Calculated properties

According to r2SCAN+U, LiGdCu2F8 [I422] has an EFG Vzz (F) of 7.47 ×10²¹ V/m² and an asymmetry parameter η of the F EFG tensor of 0.41.
At the DFT-r2SCAN level, Ca2ZrSi4O12 [P2_1/m] shows a shear modulus G of 48.2 GPa, an elastic modulus of 123 GPa, a lateral contraction ratio ν of 0.28, a crystal density of 3.09 g/cm3, a bulk modulus (K) of 91.1 GPa and a universal anisotropy index A^U of 0.33.